DFT-PBEsol predicts that the (010) surface of KAuSe (potassium gold selenide) (No. 63) (16.3 Å thick film) has a calculated minimum vertical band gap of 1.809 eV.

r2SCAN+rVV10 predicts that the (100) surface of CuNiO₂ (copper nickel oxide) (No. 12) (9.7 Å thick film) (remark: doubtful) has a magnetic moment of 0.25 μB/atom.

AM05 predicts that Al8C2S5O3 (P1) (remark: doubtful: it includes the strain energy of another functional's geometry) has a ΔEf of -1.23 eV per atom.

DFT-r2SCAN predicts that a neutral molybdenum vacancy defect in Mo-Cr compound Mo₄Cr₅ (No. 139) (27-atom host supercell) has an average outward displacement of the defect's nearest neighbors of -0.016 Å and a largest host-atom relaxation distance of 0.066 Å.

TM predicts that Heusler ScPd₂Sn has a near-Fermi-level density of states (DOS, window half-width ≈ 0.4 eV) of 0.474 states/eV per atom.

DFT (LDA) gives a neutral zinc vacancy defect (site 5 of 6) in Zn₆S₄SeTe (No. 8) (36-atom cell, chemical potentials of the pure elements) (remark: doubtful: it includes the strain energy of another functional's geometry) an E_f of 3.39 eV.

DFT-PBEsol predicts that a chlorine-for-selenium substitution in Mg₂CuGaSe₄ (magnesium copper gallium selenide) (No. 121) (1/20 substitution) has a substitution energy of 0.38 eV.

r2SCAN+SOC predicts that K₂LaReN₄ (potassium lanthanum rhenium nitride) (No. 82) (remark: doubtful: it includes the strain energy of another functional's geometry) has a ΔEf of -0.75 eV per atom.

PBEsol+DMFT gives the Zr-Sc-Co-Al compound Zr₃ScCo₈Al₄ (No. 221) a largest long-lived d-shell local moment in the paramagnetic state of 0.325 μB, a largest instantaneous d-shell moment m_inst of 1.422 μB and a QP mass enhancement of 1.539.

DFT-HSE06 gives a neutral nitrogen vacancy defect (site 3 of 4) in ScAlN₂ (scandium aluminum nitride) (No. 10) (32-atom cell, chemical potentials of the pure elements) (remark: doubtful: it includes the strain energy of another functional's geometry) an E_f of 4.10 eV.

optPBE-vdW gives Pt substituting for Au in BaAu4Bi (F-43m) (1 in 16) (remark: doubtful: it includes the strain energy of another functional's geometry) a substitution energy of 0.22 eV.

r2SCAN+D3(BJ)-ATM gives a neutral selenium vacancy defect (next to 1 Ac, 2 Bi and 3 Na) in Na₂AcBiSe₄ (sodium actinium bismuth selenide) (No. 10) (32-atom host supercell) a calculated width of the largest electronic gap close to EF of 0.839 eV and a calculated HOMO-LUMO energy gap ΔEHL of 0.750 eV.

r2SCAN+SOC gives a neutral lanthanum vacancy defect in La₃Y₅S₈ (lanthanum yttrium sulfide) (No. 166) (32-atom host supercell) a near-Fermi-level density of states (DOS, window half-width ≈ 0.4 eV) of 0.417 states/eV per atom.

DFT-PBEsol predicts that the Nb-W-Pt-Al compound NbW₃Pt₂Al₆ (No. 160) has an atomic volume of 14.7 Å3/atom.

WC predicts that a tin-for-aluminum substitution in Ag₂ZnAlTe₄ (silver zinc aluminum telluride) (No. 82) (1/4 substitution) has a near-Fermi-level density of states (DOS, window half-width ≈ 0.4 eV) of 0.467 states/eV per atom.

DFT-r2SCAN predicts that the (100) surface of Cd₅SSe₄ (No. 71) (3.9 Å thick film) has a calculated band gap of 1.86 eV.

DFT-HSE06 predicts that the (11-20) surface of YTlSSe (P63mc) (6.0 Å film) has a specific surface energy of 0.60 J/m2.

HSE12s gives Sr₂CoCuP₂ (strontium cobalt copper phosphide) (No. 187) (remark: doubtful: the run may have ended in a false, metastable or unconverged electronic or spin state) a near-Fermi-level density of states (DOS, window half-width ≈ 0.4 eV) of 0.153 states/eV per atom, a DOS spin polarization near EF of -50.46 % and a largest local magnetic moment (spin contribution) of 2.083 μB.

DFT-HSE06 predicts that a (10-10) film of SnAs (about 10 Å thick, with Au for the outermost As) has an E_vac − EF of 4.19 eV.

DFT-r2SCAN gives BaOsTeO₆ (No. 149) a calculated width of the largest electronic gap close to EF of 0.536 eV and a calculated HOMO-LUMO energy gap ΔEHL of 0.302 eV.

GAM gives Y₆Rh₂Al₅InGe₄ (No. 38) a near-Fermi-level density of states (DOS, window half-width ≈ 0.4 eV) of 0.356 states/eV per atom.

DFT-r2SCAN predicts that the (001) surface of ThCrS₃ (thorium chromium sulfide) (No. 62) (8.8 Å thick film) (remark: not the ground state) has a largest local magnetic moment (spin contribution) of 3.487 μB.

DFT-HSE06 predicts that a neutral zinc vacancy defect (site 3 of 3) in Mg₃Cd₂Zn₃O₈ (magnesium cadmium zinc oxide) (No. 8) (32-atom host supercell) (remark: doubtful) has a calculated width of the largest electronic gap close to EF of 1.055 eV.

DFT-PBEsol gives the (001) surface of CuIn2Sb2 (P21/c) (8.4 Å film) a specific surface energy of 0.47 J/m2.